amorphous SiO2 surface with an OH density of 4.1 nm⁻², reaction O-H* + Ru(C6H6)(chd) → O-Ru(C6H6)(chd·H)* (Ru(C6H6)(chd) = (benzene)(1,3-cyclohexadiene)ruthenium) at a full inhibitor layer of (dimethylamino)trimethylsilane (bound by SiMe3(NMe2) + H* → SiC3H9* + C2H7N; 2.8 per nm²), less one molecule per cell,, at a gas pressure of 10 Pa, in a 1.45 nm² simulation cell by transition-state theory on rev-vdW-DF2//r2SCAN+rVV10 (remark: not checked against measurements; an unconfirmed saddle; one patch of a glass that a learned potential made; the product can fall back, so it assumes a further step that takes 1 s; the slab has a lower form; with estimated vibrations) -> log10(net TOF / s⁻¹) at 150 °C, without competing reactions -18.5, log10(net TOF / s⁻¹) at 250 °C, without competing reactions -17.9, log10(net TOF / s⁻¹) at 350 °C, without competing reactions -17.4
amorphous Al2O3 with 7.2 OH per nm², reaction [C6H4N3]* + MoCl5 → Cl* + [C6H4N3]MoCl4 at a full inhibitor layer of benzotriazole (bound by benzotriazole + OH* → C6H4N3* + H2O; 3.6 per nm²), 1.11 nm² cell, gas at 10 Pa by transition-state theory on HSE06-D3(BJ)//r2SCAN+rVV10 (remark: not checked against measurements; from a constrained structure, not a true saddle; one patch of a glass that a learned potential made; the slab has a lower form; with estimated vibrations) -> log10(net TOF / s⁻¹) at 250 °C, without competing reactions -20.2, log10(net TOF / s⁻¹) at 400 °C, without competing reactions -16.2, log10(net TOF / s⁻¹) at 550 °C, without competing reactions -13.7
a-Si3N4 with an areal density of 4.3 per nm² for NH2 and 4.3 per nm² for NH, reaction N-H* + TiCl4 → N-TiCl3* + HCl at a full inhibitor layer of acetic acid (bound by AcOH + NH2* → C2H3O2* + NH3; 4.3 per nm²), less one molecule per cell,, at a gas pressure of 10 Pa, in a 1.16 nm² simulation cell by transition-state theory on HSE06-D3(BJ)//r2SCAN+rVV10 (remark: not checked against measurements; its edge-sharing tetrahedra may be unusually reactive; one patch of a glass that a learned potential made; the slab has a lower form; with estimated vibrations) -> log10(net TOF / s⁻¹) at 150 °C, without competing reactions -2.7, log10(net TOF / s⁻¹) at 250 °C, without competing reactions 0.3, log10(net TOF / s⁻¹) at 350 °C, without competing reactions 1.7
bare Ru(0001), reaction Ru(acac)2(CO)2 → Ru(acac)(CO)2* + acac* (Ru(acac)2(CO)2 = bis(acetylacetonato)dicarbonylruthenium), 1.57 nm² cell, gas at 10 Pa by transition-state theory on optB88-vdW//r2SCAN+rVV10 (remark: r2SCAN+rVV10 missed its lab check on sticking probabilities; a higher saddle may lie on the way; crowded by its periodic images; the adsorbed molecule has a nearly broken bond; the product can fall back, so it assumes a further step that takes 1 s; with estimated vibrations) -> log10(net TOF / s⁻¹) at 150 °C, without competing reactions 3.5, log10(net TOF / s⁻¹) at 250 °C, without competing reactions 3.1, log10(net TOF / s⁻¹) at 350 °C, without competing reactions 2.9, log10(net TOF / s⁻¹) at 450 °C, without competing reactions 2.7
bare W(110) slab, reaction Mo(cht)(CO)3 → Mo(cht)(CO)2* + CO* (Mo(cht)(CO)3 = tricarbonyl(cycloheptatriene)molybdenum) at a full inhibitor layer of acetic acid (bound by AcOH → C2H3O2* + ½ H2; 7.4 per nm²), less one molecule per cell,, at a gas pressure of 10 Pa, in a 1.48 nm² simulation cell by transition-state theory on optB88-vdW//r2SCAN+rVV10 (remark: not checked against measurements; a lower path may exist; an unconfirmed saddle; with estimated vibrations) -> log10(net TOF / s⁻¹) at 150 °C, without competing reactions -18.9, log10(net TOF / s⁻¹) at 250 °C, without competing reactions -16.1, log10(net TOF / s⁻¹) at 350 °C, without competing reactions -14.2
bare TiN(100), reaction MoO2Cl2 → MoO2Cl* + Cl* at a full inhibitor layer of 1-hexyne (bound by BuCCH → C6H9* + ½ H2; 5.6 per nm²), 1.78 nm² cell, gas at 10 Pa by transition-state theory on rev-vdW-DF2//r2SCAN+rVV10 (remark: not checked against measurements; from a constrained structure, not a true saddle; the top may be a constrained point on the way into the layer; with estimated vibrations) -> log10(net TOF / s⁻¹) at 250 °C, without competing reactions -4.9, log10(net TOF / s⁻¹) at 400 °C, without competing reactions -3.9, log10(net TOF / s⁻¹) at 550 °C, without competing reactions -3.2
bare Cu(111) slab, reaction [C5H4N]* + Ru(EtCp)2 → EtCp* + [C5H4N]Ru(EtCp)* (Ru(EtCp)2 = bis(ethylcyclopentadienyl)ruthenium) at a full inhibitor layer of pyridine (bound by pyridine → C5H4N* + ½ H2; 4.7 per nm²), at a gas pressure of 10 Pa, in a 1.48 nm² simulation cell by transition-state theory on r2SCAN+rVV10 (remark: not checked against measurements; from a constrained structure, not a true saddle; the final products' energy is unknown; with estimated vibrations) -> log10(net TOF / s⁻¹) at 150 °C, without competing reactions -74.3, log10(net TOF / s⁻¹) at 250 °C, without competing reactions -60.2, log10(net TOF / s⁻¹) at 350 °C, without competing reactions -50.6
amorphous HfO2 surface with an OH density of 6.7 nm⁻², reaction C3H9OSi* + H* → C3H10OSi at a full inhibitor layer of chlorotrimethylsilane (bound by SiMe3Cl + H* → SiC3H9* + HCl; 2.5 per nm²), 1.19 nm² periodic slab model by transition-state theory on HSE06-D3(BJ)//r2SCAN+rVV10 (remark: r2SCAN+rVV10 missed its lab check on layers' densities and losses; one patch of a glass that a learned potential made) -> log10(net TOF / s⁻¹) at 150 °C, without competing reactions -8.2, log10(net TOF / s⁻¹) at 250 °C, without competing reactions -3.1, log10(net TOF / s⁻¹) at 350 °C, without competing reactions 0.2, log10(net TOF / s⁻¹) at 450 °C, without competing reactions 2.7